Simulation summary

With HSE06 ΔSCF on r²SCAN geometries, we obtain for substitutional Hf on the Ga site in zincblende gallium phosphide (charge +1, atom: P with 3 Ga at 2.39 Å and 1 Hf at 2.49 Å, 2.5 Å from the defect) (remark: such values missed their lab check, which had only other elements; one k-point can split like atoms by about 0.3 eV) a P 2p core-level shift relative to the perfect crystal of 0.18 eV.
Calculations on the ligand transfer F* + SiCl4 → Cl* + SiFCl3, which hands Cl to a top Hf atom (originally bonded to 6 F; already with 2 Cl in place of as many F) on HfF4(100) (1.52 nm² cell) with r²SCAN+rVV10 yield a ZPE correction to the activation energy from the adsorbed state of 0.01 eV, a difference in zero-point vibrational energy between the transition state and the separated reactants of 0.02 eV and a ZPE correction to E_ads before reaction of 0.01 eV.
Calculations on substitutional B on the Si site paired with substitutional B on the Si site in hafnon (hafnium silicate) (charge -1, spin 1/2, about C1 symmetry, nucleus: Hf with 8 O at 2.08 to 2.37 Å, 2.32 Å from the atom with the most spin) with r²SCAN on HSE06 geometries (remark: this charge is never the stable one) yield a local spin population from Voronoi analysis of -0.012 electrons.
With ωB97X-D3(BJ), we obtain for gaseous Si(OMe)3(Me-amd)⁻ (doublet, anion of: (N,N'-dimethylacetamidinato)trimethoxysilane) (remark: the ion is at best metastable) a maximum spin population on one MeO ligand (Hirshfeld) of 0.02 and a Hirshfeld spin population on the N,N'-dimethylacetamidinato ligand of 0.92.
Calculations on the homogeneous gas-phase protolytic reaction between SnClF3 and HF producing SnF4 and HCl with transition-state theory with Eckart tunneling on r²SCAN-D4//ωB97X-D3(BJ) (remark: the same calculation in ωB97M-V missed its lab check on rates) yield a common logarithm of the high-pressure limiting rate coefficient in cm³ molecule⁻¹ s⁻¹ at 100 °C of -17.3, a common logarithm of the high-pressure limiting rate coefficient in cm³ molecule⁻¹ s⁻¹ at 200 °C of -16.4, a common logarithm of the high-pressure limiting rate coefficient in cm³ molecule⁻¹ s⁻¹ at 300 °C of -15.8 and a common logarithm of the high-pressure limiting rate coefficient in cm³ molecule⁻¹ s⁻¹ at 400 °C of -15.3.
Calculations on a C atom (in C11H10Co2O5; bonded to O and Co, and to 3 Co of the surface; one of 3 alike) of the adsorbed product of the step CCTBA → CO* + C11H10Co2O5* (CCTBA dissociates at its Co-C bond) on clean Co(0001) surface (adsorption density 1.19 nm⁻²) with r²SCAN ΔSCF on r²SCAN+rVV10 geometries (remark: its lab check passed, but had no case like this; the product may have lower forms) yield a binding energy of the C 1s photoemission line (zero at the Fermi level, calibrated using one measured line) of 285.53 eV.
Calculations on a Si dangling bond (backed by three Si, a centre of the Pb family) with added Br near the interface of SiO2 layer on Si(001) (model no. 3) (depth in Si = 0.9 Å, relative to interface 1) with HSE06 (remark: one site in one model) yield a net spin moment, q = 0 of 0.00 μB, a d(Br–Si), shortest bond of the Br atom, q = 0 of 2.232 angstrom and an intrinsic atomic orbital (IAO) partial charge of Br in charge state 0 of -0.19 e.
Calculations on an unsupported w-AlN(11-20) film (P6_3mc, 10 cation layers) (4 H2O(ads) per side per cell, cell area 27 Å²) with r²SCAN on r²SCAN+rVV10 geometries (remark: the same calculation in r2SCAN+rVV10 missed its lab check) yield an E_surf (mean of both faces, relative to the crystal and free H2O at 0 K) of -2.70 J/m2.
With r²SCAN-D4/SMD//B3LYP-D4, we obtain for Si–O bond cleavage by H3PO4 in the low-k organosilicate cluster model Si(CH3)(OH)2-OSiH3 in aqueous solution (without additional explicit water molecules, etchant 1 mol L⁻¹, direct path (no adduct)) (remark: this method missed its lab check; the change with temperature is unreliable) a log10 of the Eyring rate constant per bond (s⁻¹) at 80 °C and 1 M etchant of -3.1 and a log10 of the Eyring rate constant per bond (s⁻¹) at 160 °C and 1 M etchant of -1.9.
With HISS, we obtain for a missing C atom paired with substitutional Al on the Si site in 4H-silicon carbide (space group #186) (at the h site of C and the k site of Si, spin moment 1 μB in charge state 0 and 0 μB in charge state -1) (remark: the spin is unsure; such values missed their lab check) an emission linewidth at 0 K for hole capture by the -1 charge state of 0.44 eV.
With rev-vdW-DF2, we obtain for H2 on Cl-precovered Mo(321) (7.2 Cl/nm²) (supercell area of 1.11 nm²) a q_Bader(ads) of -0.10 e, an adsorption-induced work function shift Δφ of 0.06 eV and a wavenumber of the stiffest harmonic adsorbate mode of 2815 cm^-1.
Calculations on the oxygen-vacancy–nitrogen complex near the interface of Al2O3-capped GaN(0001) (GaN(0001)/a-Al2O3, Ga face, interface 1, distance 0.8 Å into a-Al2O3) with HISS (remark: one site in one model; the same calculation in HSE06 missed its lab check) yield an E(+1/0) − EV, with EV of GaN of 1.11 eV and an E(0/-1) − EV, with EV of GaN of 1.85 eV.